Calculated properties

## YScAu₄ (space group P4/mmm, tetragonal)
DFT-r2SCAN results
electric field gradient V_zz at Sc: -0.64 ×10²¹ V/m²
EFG asymmetry parameter η at the Sc site: 0.00
Sc NQCC (absolute value): 3.43 MHz
position of the highest-frequency peak in the scandium NQR spectrum: 0.735 MHz

## Zn2Ga10Sn (space group Fmmm)
DFT-r2SCAN results
Zn 3d PDOS at E_F (states/eV/Zn atom): 0.012
Ga 4s PDOS at E_F (states/eV/Ga atom): 0.11
Ga 4p PDOS at E_F (states/eV/Ga atom): 0.28
Sn 5s PDOS at E_F (states/eV/Sn atom): 0.090
Sn 5p PDOS at E_F (states/eV/Sn atom): 0.40

## Tb2GeTaN5 (space group Cmc21)
r2SCAN shifted to the HSE06 gap results
n_a(589 nm): 3.19
refractive index along the b axis at 589 nm: 3.07
refractive index n_c at 589 nm: 2.96

## CuCrSbO6 (space group P42nm)
DFT-r2SCAN results
T_MFA: 342 K
Weiss constant θ: -458 K
spin-wave bandwidth: 123 meV

## MgGa₈ (space group I4/mmm, tetragonal)
DFT-r2SCAN results
D(E_F): 0.35 per eV per atom

## MoCrAl₂B₂ (space group Amm2, orthorhombic)
DFT-r2SCAN results
Mo 4d PDOS at E_F (states/eV/Mo atom): 0.47
Cr 3d PDOS at E_F (states/eV/Cr atom): 0.75
Al 3p PDOS at E_F (states/eV/Al atom): 0.050
B 2p PDOS at E_F (states/eV/B atom): 0.036

## BaAgAuSb₂ (space group P4/nmm, tetragonal)
r2SCAN+rVV10 results
DOS at the Fermi level (SOC included): 0.35 per eV per atom

## YMg₂Au₄Sn (space group R-3m, rhombohedral)
DFT-r2SCAN results
mean atomic volume: 20.3 Å³/atom